First-principles data

## Mg1 Pb1 Tl2 (P4/nmm, #129)
r2SCAN meta-GGA results
formation energy: -0.04 eV atom⁻¹

## Ba2 Nb1 O6 Rh1 (P63/mmc, #194)
r2SCAN meta-GGA results
formation energy: -2.69 eV atom⁻¹

## Cs4 S4 Ti1 (P42/nmc, #137)
r2SCAN+rVV10 results
formation energy: -1.58 eV atom⁻¹

## Ca2 Ir1 P2 (C2/m, #12)
r2SCAN meta-GGA results
formation energy: -1.11 eV atom⁻¹

## Ba1 Cl6 Sn1 (Cc, #9)
r2SCAN+rVV10 results
formation energy: -1.88 eV atom⁻¹

## Pd6 Si5 (P21/m, #11)
r2SCAN meta-GGA results
formation energy: -0.53 eV atom⁻¹

## ZrIr7 (Fm-3m)
r2SCAN meta-GGA results
formation energy: -0.39 eV atom⁻¹

## PuSb2 (Cmce)
r2SCAN+rVV10 results
formation energy: -0.72 eV atom⁻¹

## Mn3 O7 Zn1 (R-3, #148)
r2SCAN+U+rVV10 results
formation energy: -1.81 eV atom⁻¹

## In1 Na1 O7 P2 (P21/c, #14)
r2SCAN meta-GGA results
formation energy: -2.36 eV atom⁻¹

## Ge2 La2 Te1 (R-3m, #166)
r2SCAN+rVV10 results
formation energy: -1.25 eV atom⁻¹

## La1 Ni2 Si2 (P4/nmm, #129)
r2SCAN meta-GGA results
formation energy: -0.78 eV atom⁻¹

## Cu1 Ir1 Mg1 Zn1 (Pmmm, #47)
r2SCAN meta-GGA results
formation energy: -0.25 eV atom⁻¹

## C4 Cu1 Zr6 (Cmcm, #63)
r2SCAN meta-GGA results
formation energy: -0.81 eV atom⁻¹

## Cu1 Li5 O2 S1 (P4/mmm, #123)
r2SCAN meta-GGA results
formation energy: -1.57 eV atom⁻¹

## La3 N6 Pa1 Sr2 (C2/m, #12)
r2SCAN meta-GGA results
formation energy: -1.50 eV atom⁻¹

## Mn1 Pt2 Zr1 (I-4m2, #119)
r2SCAN meta-GGA results
formation energy: -0.91 eV atom⁻¹

## Cu2 Mg1 Si1 (Cmcm, #63)
r2SCAN meta-GGA results
formation energy: -0.09 eV atom⁻¹

## Au1 Co4 Ti1 (F-43m, #216)
r2SCAN meta-GGA results
formation energy: -0.14 eV atom⁻¹

## Ga1 Ir4 Sc3 (R-3m, #166)
r2SCAN meta-GGA results
formation energy: -0.98 eV atom⁻¹

## C32H30Cu2N6O6 (P-1, #2)
r2SCAN+rVV10 results
formation energy: -0.18 eV atom⁻¹

## Ni2RuRh (Cm)
r2SCAN meta-GGA results
formation energy: 0.09 eV atom⁻¹

## Au4 Hf1 (Pnma, #62)
r2SCAN meta-GGA results
formation energy: -0.43 eV atom⁻¹

## Mn1 Nd1 O4 (I41/amd, #141)
r2SCAN+U results
formation energy: -2.48 eV atom⁻¹

## Br6 Mn1 Na1 Pu1 (P-31c, #163)
r2SCAN+U+rVV10 results
formation energy: -1.65 eV atom⁻¹

## half-Heusler LiInSn
r2SCAN meta-GGA results
formation energy: -0.27 eV atom⁻¹

## Hf1 Rh4 Sn1 Zn2 (P4/mmm, #123)
r2SCAN meta-GGA results
formation energy: -0.73 eV atom⁻¹

## Br8 Cd3 Li2 (C2/m, #12)
r2SCAN+rVV10 results
formation energy: -1.23 eV atom⁻¹

## Cu1 F8 Hg2 Tl1 (P-1, #2)
r2SCAN+U results
formation energy: -1.73 eV atom⁻¹

## Cr1 P2 Rh1 Sr1 (I-4m2, #119)
r2SCAN meta-GGA results
formation energy: -0.97 eV atom⁻¹

## LaIrAl4Si2 (P4/mmm)
r2SCAN meta-GGA results
formation energy: -0.72 eV atom⁻¹

## V3CrFe2 (P4/mmm)
r2SCAN meta-GGA results
formation energy: -0.07 eV atom⁻¹